ordered Mg1.5Cd0.5Sn0.5Si0.5O4 (R3m, #160) | r2SCAN+D3(BJ)-ATM (remark: doubtful) | reciprocal of the direction-averaged inverse hole effective mass 1.715 m₀
Na2TaNbO6 (P4/mmm), +3.38% shear strain between [001] and [100] | GGA-PBE (remark: doubtful) | reciprocal of the direction-averaged inverse hole effective mass 1.666 m₀
Li2CdZnF6 (R3), -0.5% biaxial strain in the (11-20) plane | vdW-DF2 (remark: doubtful) | reciprocal of the direction-averaged inverse hole effective mass 4.073 m₀
ordered ScGa0.5Al0.5O3 (Cm, #8) | r²SCAN (remark: doubtful: two programs disagree under PBEsol) | reciprocal of the direction-averaged inverse hole effective mass 1.723 m₀
MgB2ZrO6 (R-3, #148) | GGA-PBE | reciprocal of the direction-averaged inverse hole effective mass 2.250 m₀
Ca2Mg4SbBi3 (Cm, #8) | GLLB-SC | reciprocal of the direction-averaged inverse hole effective mass 0.183 m₀
ordered Mo0.5W0.5S2 (P-6m2, #187), under biaxial strain of +1.6% in the (0001) plane | GLLB-SC | reciprocal of the direction-averaged inverse hole effective mass 0.665 m₀
Cu2ScAlO4 (P2/m) | GGA-PBEsol (remark: doubtful) | reciprocal of the direction-averaged inverse hole effective mass 1.227 m₀
Hf2ZrO6 (P-3m1), at 15 GPa | GGA-PBE | reciprocal of the direction-averaged inverse hole effective mass 0.711 m₀
ordered In0.5AlGa0.5O3 (R3, #146), ε_biax = +3% in the (0001) plane, all other strains zero | GGA-PBE (remark: doubtful) | reciprocal of the direction-averaged inverse hole effective mass 1.893 m₀
Bi2Sb4Se6Te3, 2D sheet, biaxially strained in plane by +1.2% | GLLB-SC | reciprocal of the direction-averaged inverse hole effective mass 1.014 m₀
Sr2ScNbO6 (P4/mmm) | GGA-PBE (remark: doubtful) | reciprocal of the direction-averaged inverse hole effective mass 1.481 m₀
GaAl3N4 (Cm), -0.5% biaxial strain in the (001) plane | GGA-PBEsol | reciprocal of the direction-averaged inverse hole effective mass 0.672 m₀ | energy difference ΔE with respect to the unstrained lattice 0.687 meV per atom | mean in-plane stress σ∥ (positive = tensile) -1.944 GPa
Al2BP3 (P3m1) | GGA-PBEsol | reciprocal of the direction-averaged inverse hole effective mass 0.340 m₀
GaBiO3 (P63/mmc, #194) | RPBE | reciprocal of the direction-averaged inverse hole effective mass 1.292 m₀
AgRbO (I4/mmm, #139), under biaxial strain of -1.5% in the (001) plane | r²SCAN (remark: doubtful) | reciprocal of the direction-averaged inverse hole effective mass 3.705 m₀
lead titanium oxide (PbTiO3) (Pm-3m, #221), lattice fixed to that of PbHfO3 | revPBE | reciprocal of the direction-averaged inverse hole effective mass 0.501 m₀
Tl3SbTe3 (R3m, #160) | GLLB-SC | reciprocal of the direction-averaged inverse hole effective mass 0.814 m₀
ordered In0.5Al0.5P0.5As0.5 (R3m, #160), under biaxial strain of -0.5% in the (0001) plane | LDA | reciprocal of the direction-averaged inverse hole effective mass 0.155 m₀ | energy difference ΔE with respect to the unstrained lattice 0.549 meV per atom | mean in-plane stress σ∥ (positive = tensile) -0.759 GPa
SnHf3S8 (P-3m1, #164) | rev-vdW-DF2 | reciprocal of the direction-averaged inverse hole effective mass 0.782 m₀
Sc2Ge2Te5 (P-3m1, #164), ε_biax = +3% in the (0001) plane, all other strains zero | rev-vdW-DF2 | reciprocal of the direction-averaged inverse hole effective mass 0.841 m₀ | energy difference ΔE with respect to the unstrained lattice 14.05 meV per atom | mean in-plane stress σ∥ (positive = tensile) 2.512 GPa
WSeTe, sheet, -2% biaxial strain in its plane | GGA-PBE | reciprocal of the direction-averaged inverse hole effective mass 0.585 m₀ | energy difference ΔE with respect to the unstrained lattice 10.78 meV per atom | avg. in-plane σ2D (tension > 0) -2.644 N/m
ordered WS1.5Se0.5, 2D sheet, biaxially strained in plane by +2% | GGA-PBE | reciprocal of the direction-averaged inverse hole effective mass 1.877 m₀ | energy difference ΔE with respect to the unstrained lattice 11.64 meV per atom | avg. in-plane σ2D (tension > 0) 3.085 N/m
K6S2HCl (C2, #5) | GGA-PBEsol (remark: doubtful) | reciprocal of the direction-averaged inverse hole effective mass 5.200 m₀
VNb2TaO10 (Pm, #6), -0.75% uniaxial strain parallel to [100] | r2SCAN+D3(BJ) (remark: doubtful) | reciprocal of the direction-averaged inverse hole effective mass 2.168 m₀
Ti3GeO8 (Cm, #8), under biaxial strain of +1.5% in the (100) plane | revPBE (remark: doubtful) | reciprocal of the direction-averaged inverse hole effective mass 2.013 m₀
HfZrCl8 (P2) | PBE+D3(BJ) (remark: doubtful) | reciprocal of the direction-averaged inverse hole effective mass 2.027 m₀
AlB3N3As (Imm2, #44), lattice fixed to that of AlB3N3P | rev-vdW-DF2 | reciprocal of the direction-averaged inverse hole effective mass 0.517 m₀
ordered Ca0.5Ba0.5ZrO3 (P4/mmm, #123) | r²SCAN (remark: doubtful) | reciprocal of the direction-averaged inverse hole effective mass 1.280 m₀
ordered CdAl1.5Ga0.5S4 (C2, #5) | revTPSS (remark: doubtful) | reciprocal of the direction-averaged inverse hole effective mass 1.198 m₀
zinc-blende cadmium(II) sulfide | GLLB-SC | reciprocal of the direction-averaged inverse hole effective mass 0.380 m₀; vs experiment: CdS (wurtzite, zincblende): hole mass = 0.8 m_e (300 K)
LaAs2FeO6 (R3m, #160) | GGA-PBEsol (remark: doubtful) | reciprocal of the direction-averaged inverse hole effective mass 1.091 m₀